Calculated properties

Task: estimate the DD-RSH-CAM result for Hf at the Si position (Hf_Si) in α-quartz SiO₂ (remark: spin-orbit coupling matters here, and is left out; less sure for a partly filled d or f shell; the carriers may be the host's own; the host's gap may be too wide).
Answer: charge-state transition level (0/2-) referenced to the VBM 9.39 eV and charge-state transition level (0/2-) under the CBM 1.54 eV

Task: estimate the r²SCAN+rVV10 with HSE06 band edges result for interstitial O (Oᵢ) in CdI2-type HfS₂ (remark: a lower state may be missing).
Answer: charge-state transition level (0/2-) referenced to the VBM 1.35 eV and charge-state transition level (0/2-) under the CBM 0.50 eV

Task: estimate the HSE06 result for Al at the Si position (Al_Si) in sinoite (Si₂N₂O) (net magnetization 2 μB (q = +1), 1 μB (q = 0)).
Answer: charge-state transition level (+/0) referenced to the VBM 0.04 eV and charge-state transition level (+/0) under the CBM 6.55 eV

Q: What does r2SCAN give for interstitial O in a-InGaZnO₄ cooled at a rate of 3 K ps⁻¹ (at a site where it rests at charge 0 as a peroxide ion, with O bonded to Ga at 1.98 Å, In at 2.39 Å, In at 2.48 Å, and O bonded to Zn at 2.09 Å, Zn at 2.12 Å, Ga at 2.13 Å) (remark: a learned potential made the glass; not checked against measurements, and a related check on crystals missed; one site in one model; includes a lasting rearrangement of the glass)?
A: The charge-state transition level (0/2-) referenced to the VBM is 0.95 eV.

Task: estimate the DD-r²SCAN result for a substitutional In impurity (In_Si) in Si (ground-state configuration in each charge state).
Answer: charge-state transition level (0/-) referenced to the VBM 0.14 eV, linear pressure coefficient of ε(0/-1) − E_VBM -2 meV/GPa and d(EC − ET)/dp, 0/-1 level -15 meV/GPa
Experimentally, Si (Fd-3m) has a defect level above the valence band of 0.16 eV (for In, 300 K, acceptor).

Q: What does DD-r²SCAN give for Mo at the Ga position (Mo_Ga) in beta-Ga₂O₃ in C2/m, no. 12 (ground-state configuration in each charge state) (remark: not checked against measurements)?
A: The charge-state transition level (2+/+) referenced to the VBM is 2.53 eV, the linear pressure coefficient of ε(+2/+1) − E_VBM is 4 meV/GPa and the d(EC − ET)/dp, +2/+1 level is 41 meV/GPa.

Task: estimate the r²SCAN+rVV10 + spin-orbit coupling result for substitutional Sb on the W site in freestanding 2H-WSe₂ monolayer (remark: such values missed their lab check).
Answer: charge-state transition level (+/0) referenced to the VBM -0.16 eV, charge-state transition level (+/0) under the CBM 1.57 eV, CTL (+1/0) w.r.t. vacuum -5.25 eV, charge-state transition level (0/-) referenced to the VBM 0.67 eV, charge-state transition level (0/-) under the CBM 0.74 eV and CTL (0/-1) w.r.t. vacuum -4.42 eV

Q: What does HSE06 give for Fe_Mo–V_S complex in free-standing monolayer 2H-MoS₂ (remark: such values missed their lab check)?
A: The charge-state transition level (+/0) referenced to the VBM is 0.34 eV, the charge-state transition level (+/0) under the CBM is 1.89 eV, the CTL (+1/0) w.r.t. vacuum is -6.04 eV, the charge-state transition level (0/-) referenced to the VBM is 1.51 eV, the charge-state transition level (0/-) under the CBM is 0.71 eV and the CTL (0/-1) w.r.t. vacuum is -4.87 eV.

Task: estimate the r2SCAN result for a N vacancy (V_N) in c-BN (ground-state configuration in each charge state) (remark: not checked against measurements).
Answer: charge-state transition level (+/0) referenced to the VBM 3.97 eV, linear pressure coefficient of ε(+1/0) − E_VBM -3 meV/GPa and d(EC − ET)/dp, +1/0 level 6 meV/GPa

Task: estimate the HSE06 result for Au adatom defect on a suspended 1T-SnSe₂ monolayer (remark: such values missed their lab check).
Answer: charge-state transition level (+/0) referenced to the VBM 1.07 eV, charge-state transition level (+/0) under the CBM 0.45 eV and CTL (+1/0) w.r.t. vacuum -5.50 eV

Q: What does r²SCAN+rVV10 with HSE06 band edges give for interstitial Mo (Moᵢ) in InAs (remark: a lower state may be missing; spin-orbit coupling matters here, and is left out; less sure for a partly filled d or f shell; a charge may not be stable; this method missed its lab check)?
A: The charge-state transition level (3+/2+) referenced to the VBM is 0.12 eV, the charge-state transition level (3+/2+) under the CBM is 0.30 eV, the charge-state transition level (2+/+) referenced to the VBM is 0.29 eV and the charge-state transition level (2+/+) under the CBM is 0.13 eV.

Task: estimate the DD-RSH-CAM result for interstitial P in Dy2O3 in Ia-3 (remark: a lower state may be missing; the host's gap may be too wide; this method missed its lab check; 4f levels left out).
Answer: charge-state transition level (3+/+) referenced to the VBM 4.36 eV, charge-state transition level (3+/+) under the CBM 2.38 eV, charge-state transition level (+/-) referenced to the VBM 4.73 eV, charge-state transition level (+/-) under the CBM 2.00 eV, charge-state transition level (-/3-) referenced to the VBM 5.03 eV and charge-state transition level (-/3-) under the CBM 1.70 eV

Q: What does HSE06 give for P at the O position (P_O) in cubic Sc₂O₃ (remark: the host's gap may be too narrow; not checked against measurements)?
A: The charge-state transition level (3+/+) referenced to the VBM is 2.74 eV, the charge-state transition level (3+/+) under the CBM is 2.98 eV, the charge-state transition level (+/-) referenced to the VBM is 3.62 eV and the charge-state transition level (+/-) under the CBM is 2.09 eV.

Q: What does DD-RSH-CAM give for N at the O position (N_O) in HfO₂ in P4₂/nmc, no. 137 (remark: an unsure finite-size correction; this method missed its lab check)?
A: The charge-state transition level (5+/4+) referenced to the VBM is 2.37 eV and the charge-state transition level (5+/4+) under the CBM is 4.95 eV.

Q: What does r2SCAN give for Ir at the Si position (Ir_Si) in 4H-SiC in P6₃mc, no. 186 (h configuration on the Si sublattice, M(q = -1) = 2 μ_B, M(q = -2) = 3 μ_B) (remark: this method missed its lab check)?
A: The charge-state transition level (-/2-) referenced to the VBM is 2.44 eV and the charge-state transition level (-/2-) under the CBM is 0.17 eV.

Task: estimate the r²SCAN with HSE06 band edges result for interstitial C (Cᵢ) in tausonite (SrTiO₃) (remark: the perfect host is probably unstable at 0 K; a lower state may be missing; a charge may not be stable; the host's gap is unsure).
Answer: charge-state transition level (-/2-) referenced to the VBM 3.18 eV and charge-state transition level (-/2-) under the CBM 0.15 eV

Q: What does DD-r²SCAN give for an As vacancy (V_As) in AlAs (ground-state configuration in each charge state) (remark: not checked against measurements)?
A: The charge-state transition level (3+/+) referenced to the VBM is 0.37 eV, the linear pressure coefficient of ε(+3/+1) − E_VBM is -92 meV/GPa and the d(EC − ET)/dp, +3/+1 level is 74 meV/GPa.

Q: What does r2SCAN give for an interstitial Sr solute atom in hydrogen-containing amorphous silicon nitride (SiN:H, 20% H) (ensemble mean over amorphous models, lowest-energy site in each) (remark: not checked against measurements; the glass is a bond-switching model; the guest binds to a flaw of the glass in some cells; a charge between them is left out, as it didn't stay on the guest)?
A: The charge-state transition level (2+/0) referenced to the VBM is 1.70 eV.

Task: estimate the DD-PBE0 on r²SCAN geometries result for an extra Ga atom in amorphous silicon oxycarbide with 9% C and no H (mean over cells' lowest sites) (remark: not checked against measurements; the glass is a bond-switching model).
Answer: charge-state transition level (+/0) referenced to the VBM 4.88 eV

Task: estimate the r2SCAN result for interstitial Ti (Tiᵢ) in beta-Si₃N₄ (total spin moment of 2 μB in the 0 charge state and 1 μB in the -1 charge state, with a metastable structure in the -1 charge state) (remark: one charge is never the lowest (negative U); this method missed its lab check).
Answer: charge-state transition level (0/-) referenced to the VBM 4.66 eV and charge-state transition level (0/-) under the CBM 0.33 eV

Task: estimate the r²SCAN+rVV10 + spin-orbit coupling result for interstitial S inside the layer in free-standing monolayer GaS (remark: such values missed their lab check).
Answer: charge-state transition level (0/-) referenced to the VBM 3.05 eV, charge-state transition level (0/-) under the CBM -0.25 eV, CTL (0/-1) w.r.t. vacuum -3.44 eV, charge-state transition level (2+/0) referenced to the VBM -0.41 eV, charge-state transition level (2+/0) under the CBM 3.21 eV and CTL (+2/0) w.r.t. vacuum -6.90 eV

Q: What does r2SCAN give for interstitial O in bixbyite In2O3 in Ia-3 (net spin 0 μB at charge +2 and 1 μB at charge +1, in a metastable form at charge +2) (remark: one charge would lose its carrier to a band; this method missed its lab check)?
A: The charge-state transition level (2+/+) referenced to the VBM is -0.30 eV and the charge-state transition level (2+/+) under the CBM is 1.97 eV.

Task: estimate the HSE06 result for O at the Ge position (O_Ge) in zinc-blende Ge₀.₅Si₀.₅ (remark: a less sure level).
Answer: charge-state transition level (0/-) referenced to the VBM 0.57 eV and charge-state transition level (0/-) under the CBM 0.52 eV

Task: estimate the DD-RSH-CAM result for H at the O position (H_O) in ferroelectric orthorhombic ZrO₂ (Wyckoff 4a site, coordinated by 3 Zr and 1 O, mean neighbour distance 2.23 Å) (remark: the carriers may be the host's own; this method missed its lab check).
Answer: charge-state transition level (+/-) referenced to the VBM 5.57 eV and charge-state transition level (+/-) under the CBM 0.89 eV

Task: estimate the G₀W₀@r²SCAN + r²SCAN relaxation energies result for Gd at the Y position (Gd_Y) in rhombohedral YOF (remark: the carriers may be the host's own; a charge may not be stable; the host's gap may be too narrow; the carriers probably lie mostly on the host's atoms; not converged with the cell's size; not checked against measurements; 4f levels left out).
Answer: charge-state transition level (-/2-) referenced to the VBM 6.93 eV

Task: estimate the HSE06 result for free-standing InSe monolayer with an Hf adatom (remark: the same atoms are lower as another defect; such values missed their lab check).
Answer: charge-state transition level (+/0) referenced to the VBM 0.75 eV, charge-state transition level (+/0) under the CBM 1.51 eV and CTL (+1/0) w.r.t. vacuum -5.68 eV

Task: estimate the r²SCAN with HSE06 band edges result for In at the Al position (In_Al) in ordered Sc₀.₁₂₅Al₀.₈₇₅N in Cm, no. 8 (ordered compound, not a random alloy, Wyckoff site 2a, 4 × N at d_avg = 1.91 Å) (remark: a charge may not be stable; the host's gap may be too narrow).
Answer: charge-state transition level (0/-) referenced to the VBM 5.15 eV, charge-state transition level (0/-) under the CBM 0.20 eV, charge-state transition level (-/2-) referenced to the VBM 5.26 eV and charge-state transition level (-/2-) under the CBM 0.08 eV

Task: estimate the DD-r²SCAN result for a H–vacancy defect pair (Hᵢ–V_O) in ZnO (total spin moment of 0 μB in the +3 charge state and 1 μB in the +2 charge state, with a metastable structure in the +2 charge state) (remark: one charge is never the lowest (negative U); the pair isn't bound at some charges).
Answer: charge-state transition level (3+/2+) referenced to the VBM 2.28 eV and charge-state transition level (3+/2+) under the CBM 1.07 eV

Q: What does r²SCAN+rVV10 give for an adatom of Bi on free-standing monolayer 1T-SnS2 (remark: depends on the cell's size; the carrier is lower when delocalised; such values missed their lab check)?
A: The charge-state transition level (0/-) referenced to the VBM is 2.29 eV, the charge-state transition level (0/-) under the CBM is -0.34 eV and the CTL (0/-1) w.r.t. vacuum is -4.82 eV.

Task: estimate the DD-RSH-CAM result for interstitial Mo (Moᵢ) in GaN (remark: a lower state may be missing; less sure for a partly filled d or f shell; this method missed its lab check).
Answer: charge-state transition level (4+/3+) referenced to the VBM 0.81 eV, charge-state transition level (4+/3+) under the CBM 2.83 eV, charge-state transition level (3+/2+) referenced to the VBM 2.00 eV, charge-state transition level (3+/2+) under the CBM 1.63 eV, charge-state transition level (2+/+) referenced to the VBM 2.88 eV and charge-state transition level (2+/+) under the CBM 0.76 eV

Task: estimate the HSE06 result for Sn on Al's site in wurtzite AlN in P63mc (remark: the host's gap may be too narrow; this method missed its lab check).
Answer: charge-state transition level (+/-) referenced to the VBM 4.50 eV and charge-state transition level (+/-) under the CBM 1.10 eV

Task: estimate the HSE06 result for interstitial O in amorphous In-Zn oxide (In:Zn = 5:1) (at a site where it rests at charge 0 as a peroxide ion, with O bonded to In at 2.19 Å, In at 2.26 Å, In at 2.37 Å, and O bonded to In at 2.18 Å, Zn at 2.20 Å, In at 2.23 Å) (remark: a learned potential made the glass; not checked against measurements, and a related check on crystals missed; one site in one model).
Answer: charge-state transition level (0/2-) referenced to the VBM 1.38 eV